DFT results

formula	space group	case	method	substitution energy [eV]
GaCu3Mg2	P6_3/mmc, #194	lithium substitutional on gallium, 1 in 6	MACE-MPA-0 (machine-learned potential)	0.63